Q: What does RPBE//rev-vdW-DF2 give for the H-transfer step from adsorbed SiHN(CH3)2 to the Mo(111) surface, SiHN(CH3)2* → SiN(CH3)2* + H*?
A: The Ea from the adsorbed reactant is 0.18 eV.

Task: estimate the r²SCAN result for an O atom (bonded to 1 Ga and 3 Zn; 2.89 Å from the defect) at an O vacancy holding one H (charge -1; as H on metal; the missing O was bonded to 1 In, 1 Ga and 1 Zn; nearest metals Zn at 1.8 Å, In at 2.4 Å, Ga at 2.8 Å, In at 2.9 Å and Zn at 3.0 Å) in underdense amorphous InGaZnO4 of density 5.53 g/cm³ (remark: such values missed their lab check; a learned potential made the glass; metals trap two of the electrons, and in HSE06 such forms are almost never as stable as charge +1; includes a lasting rearrangement of the glass; the sign means little, as η is near 1).
Answer: ¹⁷O QCC (C_Q) -1.93 MHz and asymmetry parameter of the nuclear quadrupole interaction 0.97

Task: estimate the r2SCAN+rVV10 result for AlMe3 adsorbed on bare monoclinic HfO2(001) (coverage 0.95 per nm², intact) (remark: the surface is metastable, as it has a lower form; at best metastable, as a reacted form is lower in r2SCAN+rVV10).
Answer: adsorbate net charge from Bader analysis 0.15 e and adsorbate-induced shift of the vacuum level -0.05 eV

Q: What does RPBE give for Pt cluster with 4 atoms on Ir(111) (lowest form found, unreacted with the surface) (remark: the same calculation in r2SCAN+rVV10 missed its lab check; a larger cell may hold a lower, longer shape)?
A: The cluster binding energy per atom vs. separated adatoms on the surface (positive = bound) is 0.24 eV, the single-atom removal energy, referenced to an isolated adatom on the surface is 0.23 eV, the formation energy per metal atom (reference: bulk metal) is 0.37 eV, the cluster binding energy per atom with respect to atoms in vacuum (> 0 if bound) is 4.46 eV and the dissociation energy into adsorbed 2-atom and 2-atom clusters is 0.56 eV.

Q: What does rev-vdW-DF2 give for OC(O)CHC(O)O adsorbed on Pt(111) (remark: this method missed its lab check)?
A: The energy of formation from H2O(g), CH4(g) and H2(g) is 6.08 eV.

Q: What does r2SCAN+rVV10 give for Re_3/Gr (lowest heaped or upright form)?
A: The shortest Re-Re distance in the cluster is 2.23 Å, the shortest distance to a surface C atom is 2.18 Å, the net Bader charge of the cluster is 0.84 e, the Σm_Hirshfeld over the cluster atoms (spin only) is 2.8 Bohr magnetons and the cluster–support adhesion energy, E_adh (gas-phase cluster fixed in the adsorbed geometry as reference, positive for binding) is 2.66 eV.

Task: estimate the one-shot HSE06 on r2SCAN+rVV10 orbitals and geometries result for a self-supporting (112)-cut sheet of tetragonal anatase (I41/amd) TiO2 made up of 6 layers of cations (with 1 NH3 taken up on each face per 29 Å² cell) (remark: not checked against measurements; sensitive to the arrangement of H; the k-mesh can miss a band edge).
Answer: E_vac − E_VBM averaged over both surfaces 6.95 eV

Task: estimate the r2SCAN+rVV10 result for the reaction OH* + BuSH → SBu* + H2O (BuSH = butanethiol) on hydroxylated w-ZnO(0001) with 5.6 bridging OH nm⁻² (1.08 nm² cell) (remark: the polar slab has an unscreened field).
Answer: product-state length of the newly formed Zn–S bond 2.27 Å

Task: estimate the HSE06 on r2SCAN geometries result for Rh interstitial in a-SiO2 (mean over cells' lowest sites) (remark: not checked against measurements; a learned potential made the glass).
Answer: (2+/+) thermodynamic transition level above the valence band edge 1.53 eV, (+/0) thermodynamic transition level above the valence band edge 4.35 eV and (0/-) thermodynamic transition level above the valence band edge 5.49 eV

Q: What does r²SCAN give for an O atom (bonded to 2 In and 1 Ga; 3.95 Å from the defect) at an O vacancy holding one H (charge -1; as H on metal; the missing O was bonded to 4 In; nearest metals In at 1.8 Å, In at 2.0 Å, In at 2.6 Å, In at 2.8 Å and In at 3.4 Å) in amorphous mixed oxide of indium, gallium and zinc in the atomic proportions 4:1:1 (remark: such values missed their lab check; a learned potential made the glass; it may ionize in a larger cell; metals trap two of the electrons, and in HSE06 such forms are almost never as stable as charge +1)?
A: The ¹⁷O QCC (C_Q) is -2.06 MHz and the asymmetry parameter of the nuclear quadrupole interaction is 0.74.

Q: What does r2SCAN+rVV10 give for Sc-doped polar orthorhombic (Pca2_1) HfO2 with Sc on 6.25% of cation sites, compensating vacancies on 1.56% and uncompensated vacancies on 3.12% of the O sites (stress-free, one quasi-random Hf30Sc2O61 cell, uniform polarization reversal with oxygen crossing the cation planes, through Pbcm)?
A: The volume per cation at the transition state is 32.05 Å³ and the computed band gap (at the transition state) is 1.30 eV.

Task: estimate the optB88-vdW//rev-vdW-DF2 result for c-C(CH3)CH2CH2CH2CH/Ru(0001) (remark: the same calculation in rev-vdW-DF2 missed its lab check on binding energies).
Answer: G_ads (harmonic), 10 Pa, 200 °C -0.08 eV, G_ads (harmonic), 10 Pa, 300 °C 0.20 eV and G_ads (harmonic), 10 Pa, 400 °C 0.49 eV

Task: estimate the HSE06-D3(BJ)//r2SCAN+rVV10 result for the reaction C5H7O2* + H2O → Hacac + OH* at a full inhibitor layer of acetylacetone (enol) (bound by Hacac + OH* → C5H7O2* + H2O; 2.8 per nm²) on wurtzite CoO(0001) with 5.7 bridging OH per nm² (a model of cobalt's native oxide) (1.40 nm² cell) (remark: r2SCAN+rVV10 missed its lab check on layers' densities and losses; a higher saddle may lie on the way; a lower path may exist; includes a rearrangement of the surface; the saddle may be that of another motion).
Answer: activation barrier relative to the adsorbed state 1.61 eV

Q: What does r²SCAN give for an O atom (of a hydroxyl; neighbours Zn at 2.04 Å (which has 4 O), In at 2.21 Å (6 O), In at 2.25 Å (6 O); H at 1.008 Å; 1.01 Å from the defect) at interstitial H (charge +1; as a hydroxyl; nearest metals In at 2.3 Å, Zn at 2.5 Å, In at 2.6 Å, In at 2.6 Å and In at 2.9 Å) in amorphous oxide of In and Zn in the atomic ratio 1:1 (remark: not checked against measurements; a learned potential made the glass; without the cell's charged background, about 0.2 eV higher per unit of positive charge; with the core hole its sign may differ)?
A: The ΔEB(O 1s, initial state) with respect to the pristine-film O average is 0.94 eV and the initial-state contribution to the O 1s binding energy shift, referenced to the same atom with no defect present is 1.18 eV.

Q: What does DD-PBE0 on r2SCAN geometries give for a single Ru impurity in porous organosilicate glass (SiCOH) with methyl groups numbering two-thirds of the Si atoms (charge -1, Fermi level at mid-gap, mean over cells' lowest sites) (remark: not checked against measurements; the glass is a bond-switching model)?
A: The solution energy relative to an isolated Ru atom is 2.30 eV.

Task: estimate the RPBE//rev-vdW-DF2 result for the reaction COOH* → CO* + OH* on Co/Si-terminated CoSi(100) (remark: not checked against measurements).
Answer: reaction energy at infinite separation of the adsorbed species -1.27 eV

Task: estimate the r2SCAN+rVV10//rev-vdW-DF2 result for the reaction 2 Ni(EtCp)2(g) + 4 SiHCl3(g) → Ni2Si(s) + 4 EtCpH(g) + 3 SiCl4(g) (EtCpH: 1-ethylcyclopentadiene) (remark: this method missed its lab check, putting depositions too far uphill).
Answer: electronic energy of reaction -2.76 eV, free energy of reaction, ΔGr, at 200 °C and a partial pressure of 1 bar for each gas -3.04 eV, free energy of reaction, ΔGr, at 300 °C and a partial pressure of 1 bar for each gas -3.13 eV and free energy of reaction, ΔGr, at 400 °C and a partial pressure of 1 bar for each gas -3.22 eV

Task: estimate the r²SCAN result for an O atom (bonded to 2 In and 1 Zn; 3.06 Å from the defect) at interstitial H (charge -1; as a hydroxyl; nearest metals Ga at 2.5 Å, In at 2.8 Å, Zn at 2.8 Å, Zn at 3.2 Å and Ga at 3.3 Å) in amorphous mixed oxide of indium, gallium and zinc in the atomic proportions 3:1:2 (remark: not checked against measurements; a learned potential made the glass; it may ionize in a larger cell; metals trap two of the electrons, and in HSE06 such forms are almost never as stable as charge +1; without the cell's charged background, about 0.2 eV higher per unit of positive charge; with the core hole its sign may differ).
Answer: ΔEB(O 1s, initial state) with respect to the pristine-film O average -0.74 eV and initial-state contribution to the O 1s binding energy shift, referenced to the same atom with no defect present -0.03 eV

Task: estimate the ωB97M-V//ωB97X-D3(BJ) result for SiFClI2⁺ → SiClI2⁺ + F (gas phase) (remark: not checked against measurements).
Answer: D(0 K) 4.07 eV

Task: estimate the HSE06 result for interstitial Mg in ferroelectric LiNbO3 in R3c (remark: a lower state may be missing; the guest may have taken a host atom's site; this method missed its lab check on levels).
Answer: emission FWHM at room temperature for hole capture in charge state +1 0.64 eV

Q: What does ωB97X-D3(BJ) give for the gas-phase protolysis Ir(CH2CHCH2)(CO)3 + HCOOH → Ir(HCOO)(CO)3 + CH3CHCH2?
A: The reaction entropy change ΔS at 298 K and a pressure of 1 bar is 18.1 J/(mol K) and the ΔZPE_rxn is -3.0 kJ/mol.

Task: estimate the PBE0-D3(BJ)/SMD//B3LYP-D4 result for the H3PO4-aided reaction of liquid water with Si(SiH3)3-Br (a cluster model of silicon after a halogen etch) that breaks the Si-Br bond (3 further explicit waters, etchant at 1 mol/L, an alternative to the lowest path found, direct path with no adduct) (remark: this method missed its lab check).
Answer: largest free energy barrier at 25 °C measured from the reactants or any preceding minimum 55.1 kJ/mol

Q: What does HSE06 (partly with r2SCAN force constants) + T-matrix and Boltzmann transport give for interstitial Ni in BN in F-43m (neutral) (remark: the same calculation in r2SCAN missed its lab check)?
A: The κL at room temperature with 1 × 10¹⁷ defects/cm³ is 897 W/m-K, the phononic thermal conductivity at room temperature with 1 × 10¹⁸ defects per cubic centimeter is 847 W/m-K, the κph (T = 300 K, n_def = 1 × 10¹⁹ cm⁻³) is 626 W/m-K and the kph (300 K, defect conc. 1e20 cm⁻³) is 228 W/m-K.

Q: What does HSE06 on r2SCAN geometries give for an In atom (neighbours O at 2.14, 2.15, 2.22 and 2.30 Å; nearest metal Zn at 2.96 Å; 2.39 Å from the defect) with the most spin in its sphere at an O vacancy (charge +1; the missing O was bonded to 3 In and 1 Ga; nearest metals In at 2.4 Å, In at 2.4 Å, In at 2.6 Å, Ga at 2.9 Å and Zn at 3.1 Å) in amorphous mixed oxide of indium, gallium and zinc in the atomic proportions 1:2:1 (remark: not checked against measurements; a learned potential made the glass; it may ionize in a larger cell; this method's Ga and In couplings were 30 to 70% too small in two measured radicals; the isotropic part lacks core polarization; this form is never the stable one in HSE06)?
A: The isotropic part of the ¹¹⁵In hyperfine tensor is 5820 MHz, the smallest-magnitude principal value of the ¹¹⁵In hyperfine tensor is 5769 MHz, the ¹¹⁵In hyperfine interaction along the principal axis of second-strongest coupling is 5784 MHz and the ¹¹⁵In hyperfine coupling tensor principal component (largest in magnitude) is 5905 MHz.